## indium gallium zinc oxide (R3m, #160), Se_{O} defect, ordered cell, site: O (nearest neighbors 1 Ga, 3 Zn), charge state: 0
r2SCAN results
distance from Se to Zn (the 3 nearest Zn): 2.33 Å
stretching force constant between Se and Zn (the 3 nearest Zn): 7.0 eV/Å²
distance from Se to Ga (the nearest Ga): 2.37 Å
stretching force constant between Se and Ga (the nearest Ga): 7.4 eV/Å²

## wurtzite Al0.83Sc0.17N alloyed with Y at 4.17% of the cation sites, stress-free, single Al38Sc8Y2N48 special quasirandom structure, collective polarization reversal through the hexagonal-BN-like intermediate
r2SCAN+rVV10 results
volume per cation site (at the transition state): 21.29 Å³
c/a ratio (at the transition state): 1.276
calculated band gap (at the transition state): 2.5 eV

## wurtzite GaN co-doped with Ca (25% of cation sites) and Si (25% of cation sites), 0 GPa, Ga24Ca12Si12N48 quasirandom supercell, single configuration, one polar domain
LDA results
remark: the same calculation in r2SCAN+rVV10 missed its lab check
piezoelectric constant d33: 8.4 pm/V
piezoelectric constant d31: -3.7 pm/V
piezoelectric constant d15: -3.0 pm/V
piezoelectric constant d33,f of a clamped film (along c): 5.20 pm/V

## the gas-phase dissociative electron attachment e⁻ + Ta(NH2)4 → Ta(NH2)3 + NH2⁻
PBE0-D3(BJ)//ωB97X-D3(BJ) results
remark: not checked against measurements
thermochemical threshold energy at 0 K: 3.46 eV

## Al(EtCp)(CH3)2 adsorbed on Al/Co-terminated CoAl(110)
detailed balance with unit sticking on optB88-vdW//rev-vdW-DF2 results
remark: the same calculation in rev-vdW-DF2 missed its lab check on binding energies; some starts fell apart, so it may be short-lived
log10 of the desorption rate constant in s⁻¹ (200 °C): -4.4
log10 of the desorption rate constant in s⁻¹ (300 °C): 0.1
log10 of the desorption rate constant in s⁻¹ (400 °C): 3.2

## freestanding (111)-oriented monoclinic Hf0.5Zr0.5O2 (P21/c) thin film with a thickness of 5 cation layers, alternating Hf/Zr layers, 1 substitution(s) of 2 Cl for one O per 49 Å² cell on each side
r2SCAN+rVV10 results
remark: not checked against measurements
mean bond length in cation layer 1 (counted from the surface, mean of both faces): 2.169 Å
mean bond length in cation layer 2 (counted from the surface, mean of both faces): 2.135 Å
mean bond length in cation layer 3 (counted from the surface, mean of both faces): 2.134 Å

## Si (P63/mmc), Tl on Si's site at the I3 (T2) stacking fault on (0001), charge -1
HSE06 on r2SCAN geometries (VASP) results
remark: not checked against measurements
segregation energy (on the site nearest the fault plane, negative if bound): 0.015 eV

## the reactant complex of the gas-phase protolysis Ni(acac)2 + CH3OH → Ni(CH3O)(acac) + Hacac, triplet; Hacac: acetylacetone (enol), acac: acetylacetonate
ωB97X-V results
total Hirshfeld charge on the first reactant's atoms: -0.16 e
net spin population on the first reactant's atoms: 1.97

## cubic gallium arsenide, vacancy-assisted diffusion of substitutional P on As sites, path: the lowest for long-range travel, charge +1
HSE06 results
remark: a rival form or path lies close; the same calculation in r2SCAN missed its lab check
migration volume (positive if pressure raises the barrier): 9.5 Å³
slope of the migration barrier with tensile biaxial strain in the (001) plane (minimum over orientations): -165 meV/%
slope of the migration barrier with tensile biaxial strain in the (001) plane (maximum over orientations): 149 meV/%
slope of the migration barrier with tensile strain under uniaxial stress along [110] (minimum over orientations): -98 meV/%
slope of the migration barrier with tensile strain under uniaxial stress along [110] (maximum over orientations): 110 meV/%

## O vacancy with added N near the amorphous SiO2/amorphous InGaZnO4 interface (model 2), distance from interface 2 into the amorphous SiO2: 1.8 Å
HSE06 results
remark: one site in one model; this method missed its lab check
isotropic N-14 hyperfine coupling of the atom with the most spin (charge state +2): 35.6 MHz

## PbTiO3(001) thin-film capacitor (polar tetragonal P4mm phase) with Ir-terminated IrAl(001) electrodes at zero bias (short circuit), 17 cation planes thick, ending in TiO2, CsCl-type IrAl strained to fit the film, abrupt single-domain model, at the interface that the polarization points toward
r2SCAN+rVV10 results
remark: not checked against measurements; the electrode is strained by up to 8.3%
distance from the film's outermost cations to the electrode's first plane: 1.89 Å
buckling of the electrode's first plane: 0.00 Å
Bader charge of the nearer half of the electrode: -1.05 e/nm²
mean Bader charge of the film's outermost O: -1.18 e
greatest height of the film's O beyond its outermost cations: -0.31 Å

## gas-phase reaction BH2(iPr) → BH2 + iPr
a collision-limit estimate on r2SCAN-D4//PBE0-D3(BJ) results
remark: not checked against measurements
log10 of an upper bound on the high-pressure rate constant in s⁻¹ (200 °C): -22.7
log10 of an upper bound on the high-pressure rate constant in s⁻¹ (300 °C): -15.4
log10 of an upper bound on the high-pressure rate constant in s⁻¹ (400 °C): -10.3

## a-Ta2O5 slab with 4.7 surface OH per nm², reaction O-H* + Mo(PhEt)2 → O-Mo(PhEt)(PhEt·H)* (Mo(PhEt)2 = bis(ethylbenzene)molybdenum), surface cell area 1.27 nm², p = 10 Pa
transition-state theory on optB88-vdW//r2SCAN+rVV10 results
remark: r2SCAN+rVV10 missed its lab check on sticking probabilities; a lower path may exist; crowded by its periodic images; one patch of a glass that a learned potential made; the path runs on past a lower product; the slab has a lower form
log10 of the reverse rate constant in s⁻¹ (250 °C): 6.8

## P63mc 4H-SiC with 2.78% Bi occupancy of the Si sublattice (1.3×10²¹ cm⁻³), periodic supercell, dopant charge state q = 0, k site next to 4 C, undoped r2SCAN cell parameters, site point group 3m, SOC not included
LAK on r2SCAN geometries results
remark: not checked against measurements; another form is close in energy, and other methods may prefer it; its carriers are neither clearly free nor bound
shift on doping of the lowest level into which the conduction band edge splits: -0.339 eV
spectral weight of the lowest level into which the conduction band edge splits: 41 %
shift on doping of the second-lowest level into which the conduction band edge splits: -0.012 eV
spectral weight of the second-lowest level into which the conduction band edge splits: 48 %
shift on doping of the third-lowest level into which the conduction band edge splits: 0.477 eV
spectral weight of the third-lowest level into which the conduction band edge splits: 7 %

## CHOH* → CH* + OH* over the Si-terminated (011) facet of RhSi (MnP-type structure, b < a < c)
RPBE//rev-vdW-DF2 results
remark: not checked against measurements
reaction energy (each species adsorbed separately): -0.81 eV

## (2×1)-reconstructed Si0.5Ge0.5(100) with each dimer atom capped by a single H, Mo atom (in Cl2HMoO; bonded to O, H and 2 Cl, and to Ge of the surface) of reacted MoO2Cl2 (split into Cl2HMoO (with H from the slab, on Ge) and O (on Si)), θ = 0.82 nm⁻²
r2SCAN+rVV10 results
remark: one random arrangement of the alloy; other products may be lower
bond length Mo-O: 1.66 Å
bond length Mo-H: 1.68 Å
shortest bond length Mo-Cl: 2.27 Å
longest bond length Mo-Cl: 2.28 Å
bond length Mo-Ge (to the surface): 2.63 Å
height above the adsorbate-free surface's top heavy atom: 2.4 Å

## an O vacancy near the interface of amorphous Al2O3 on amorphous InGa3Zn2O8, 1.1 Å into the amorphous InGa3Zn2O8 from interface 1, total charge +1, reaction: H in the O vacancy → the vacancy + H on a nearby anion
r2SCAN results
remark: one path at one site in one model; not checked against measurements
forward barrier: 1.29 eV
reverse barrier: 0.69 eV
reaction energy (final less initial state): 0.60 eV

## β-Si3N4(0001) termination carrying 6.0 NH2 + 6.0 NH per nm², O atom (in C9H21O3Ti; bonded to C and Ti; one of 3 alike) of the adsorbed product of the step N-H* + Ti(OiPr)4 → N-Ti(OiPr)3* + iPrOH, θ = 0.67 nm⁻²
HSE06 ΔSCF on r2SCAN+rVV10 geometries results
remark: not checked against measurements; the product may have lower forms
core-level O 1s binding-energy shift (relative to O bonded to C and Ti in gaseous Ti(OiPr)4): -1.12 eV

## the reaction Ta(NH2)I* → Ta(HI)(NH)* on N-terminated ε-TaN(10-11)
r2SCAN+rVV10//rev-vdW-DF2 results
remark: this method puts whole depositions too far uphill
reaction energy (each species adsorbed separately): 1.93 eV

## freestanding (-101)-oriented monoclinic ZrO2 (P21/c) thin film with a thickness of 8 cation layers, 5 H2O(ads) per side per cell, cell area 35 Å²
one-shot HSE06 on r2SCAN+rVV10 orbitals and geometries results
remark: not checked against measurements; some molecules are loosely bound and turn easily; sensitive to the arrangement of H; the k-mesh can miss a band edge
electron affinity (from the bulk band edge, mean of both faces): 1.66 eV

## single platinum atom substituted into the palladium lattice 2.3 Å beneath the (111) face
rev-vdW-DF2 results
height of Pt above the clean surface's top atoms: -2.26 Å
displacement of Pt from the lattice site: 0.01 Å
distance from Pt to the nearest Pd: 2.75 Å
Bader charge of Pt: -0.13 e
largest displacement of a host atom: 0.02 Å

## gas-phase reaction TiCp2Cl2 + HF → TiCpFCl2 + CpH
transition-state theory on ωB97M(2)//PBE0-D3(BJ) results
remark: not checked against measurements; the barrier from the reactants' complex may be much higher
log10 of the rate per molecule in s⁻¹ under 100 Pa of the co-reactant (200 °C): -13.3
log10 of the rate per molecule in s⁻¹ under 100 Pa of the co-reactant (300 °C): -10.5
log10 of the rate per molecule in s⁻¹ under 100 Pa of the co-reactant (400 °C): -8.5

## wurtzite-type Al0.75Sc0.25N doped with magnesium on 2.08% of the cation sites and oxygen on 2.08% of the anion sites, 0 GPa, Al35Sc12MgN47O quasirandom supercell, single configuration, one polar domain
LDA results
remark: the same calculation in r2SCAN+rVV10 missed its lab check
piezoelectric constant d33: 20.8 pm/V
piezoelectric constant d31: -7.6 pm/V
piezoelectric constant d15: -3.1 pm/V
piezoelectric constant d33,f of a clamped film (along c): 11.42 pm/V

## gas-phase ligand-exchange reaction Ti(CH3)Cl3 + AlH3 → TiHCl3 + AlH2(CH3)
transition-state theory with Eckart tunneling on r2SCAN-D4//ωB97X-D3(BJ) results
remark: not checked against measurements; a lower saddle may exist; overstated, as the saddle lies below the reactants
log10 of the rate constant in cm³ molecule⁻¹ s⁻¹ (100 °C, high-pressure limit): -13.9
log10 of the rate constant in cm³ molecule⁻¹ s⁻¹ (200 °C, high-pressure limit): -13.8
log10 of the rate constant in cm³ molecule⁻¹ s⁻¹ (300 °C, high-pressure limit): -13.8
log10 of the rate constant in cm³ molecule⁻¹ s⁻¹ (400 °C, high-pressure limit): -13.7

## clean Ru(0001) surface, surface Ru atom (bonded to 9 Ru, and to O and C of the adsorbate; level with the adsorbate-free surface's top heavy atom; one of 2 alike) beside reacted tricarbonyl(1,3-cyclohexadiene)ruthenium (split into C8H8O2Ru (on Ru) and CO (on Ru)), θ = 0.99 nm⁻²
PBEsol ΔSCF on r2SCAN+rVV10 geometries results
remark: its lab check passed, but had no case like this; other products may be lower
core-level Ru 3d5/2 binding energy (from the Fermi level, calibrated to one measured line): 279.84 eV
core-level Ru 3d5/2 binding-energy shift (relative to the substrate's own line): -0.15 eV

## rhodium (Fm-3m, #225), self-supporting film (orientation (111), thickness 0.66 nm), slab of 3 atomic layers, ordered O adlayer (8 atoms/nm²) on the top surface, 300 K, transport along [1-21]
PBEsol on rescaled r2SCAN geometries results
remark: not checked against measurements; functionals differ widely on its moments
ballistic conductance per width (Fermi level shifted by -0.2 eV): 14.0 G₀/nm
ballistic conductance per width (Fermi level shifted by -0.1 eV): 12.9 G₀/nm
ballistic conductance per width (Fermi level shifted by +0.1 eV): 13.2 G₀/nm
ballistic conductance per width (Fermi level shifted by +0.2 eV): 13.0 G₀/nm

## H interstitial in amorphous Ga-Zn-O (Ga:Zn = 1:2), 156-atom supercell, sample 7, EF at the CBM, referenced to ½H2
HISS results
remark: a learned potential made the glass; the activation energy is too high, to judge by measurements
lowest formation energy plus long-range migration barrier (charge +1): 1.00 eV

## Ti(HN(CH3)2)(N(CH3)2)(NH2) adsorbed on N/Ti-terminated TiN(100)
RPBE//rev-vdW-DF2 results
remark: the same calculation in rev-vdW-DF2 missed its lab check
formation energy (against Ti(s), CH4(g), NH3(g) and H2(g)): 3.68 eV

## one He atom on free-standing graphene with a divacancy whose 4 rim atoms are replaced by N
RPBE-D3(0) on r2SCAN+rVV10 geometries results
remark: r2SCAN+rVV10 missed its lab check on the few such cases measured; partly strain, at r2SCAN+rVV10's lattice constant
energy relative to the free gas (at the transition state for passing through): 1.68 eV
barrier to pass through the sheet from its physisorption well: 1.72 eV

## AgAuTe4 (P2/c), r2SCAN structure, axes b < a < c
r2SCAN + Boltzmann transport with a constant mean free path results
remark: this method missed its lab check; without dispersion, so weakly bound layers or chains may lie too far apart; its Fermi surface is small, so slight doping could change this greatly; it has a gap, or nearly one, in some functional, so may be no metal; the bands' parts of the mean Hall coefficient nearly cancel, so unequal scattering could change even its sign; so anisotropic that a polycrystal's value can lie far from the mean
apparent carrier density from the size of the mean Hall coefficient at 295 K: 0.0372 ×10²² cm⁻³
Hall mobility at 295 K per nm of mean free path: 2.05 cm²/(V s)

## the gas-phase reaction Sb(NHMe)3 → SbH(NHMe)2 + HN=CH2
ωB97M(2)//PBE0-D3(BJ) results
remark: not checked against measurements
reaction enthalpy at 298 K: 120.6 kJ/mol

## rhombohedral trinickel diselenide (R32, #155), geometry optimized at the r²SCAN level
r2SCAN results
product ρλ of resistivity and mean free path (constant mean free path, along a): 18.1 ×10⁻¹⁶ Ω m²
product ρλ of resistivity and mean free path (constant mean free path, along c): 18.4 ×10⁻¹⁶ Ω m²
product ρλ of resistivity and mean free path (constant mean free path, from the conductivity's mean over directions): 18.2 ×10⁻¹⁶ Ω m²